Compound; Symmetry; Functional; Formation energy [eV per atom]
TlCaI3; R3c; HSEsol; -1.32